Si dangling bond (backed by three C) with added NH2 near the interface of SiO2 on the polar faces of 4H-SiC, at a depth of 0.8 Å in 4H-SiC, measured from interface 1 between its Si face (0001) and SiO2 by HSE06 (remark: one site in one model; the passivant also bonds to other atoms) → net spin moment (charge state 0) 0.00 μB
an O vacancy with 2 N in place of 2 O beside it near the interface of amorphous Al2O3 on amorphous InGaZnO4, 1.5 Å into the amorphous InGaZnO4 from interface 1 by HSE06 (remark: one site in one model; the defect moves or rebonds away from this site) → net spin moment (charge state +4) 2 μB, largest Hirshfeld spin of one atom, on N (charge state +4) 0.80 μB
interstitial C inside the layer in free-standing monolayer 1T-PtSe2 by HSE06 (remark: the same atoms are lower as another defect; such sites, shapes and spins missed their lab check) → net spin moment (charge -1) 1 μB, distance from the C atom to its nearest neighbour, Se (charge -1) 1.89 Å, Bader charge of the C atom (charge -1) -0.53 e
W on Ga's site with added H near the interface of amorphous SiO2 on amorphous InGaZnO4, 6.1 Å into the amorphous InGaZnO4 from interface 1 by HSE06 (remark: one site in one model) → net spin moment (charge state +2) 0.00 μB